[MACE-MPA-0 (machine-learned potential)] ordered Hf0.25Ti0.75O2 (P3m1): E_f = -3.2 eV atom⁻¹
[DFT (LDA)] TaSiAs (P4/nmm) (remark: doubtful: it includes the strain energy of another functional's geometry): E_f = -0.6 eV atom⁻¹
[SevenNet-0 (machine-learned potential)] Ni2B (dinickel boride) (I4/mcm): E_f = -0.3 eV atom⁻¹; vs expt.: formation enthalpy -63.8 kJ/mol (tetragonal, 298 K)
[PET-OMAD-S (machine-learned potential)] TeSe7 (Pm-3m): E_f = 0.1 eV atom⁻¹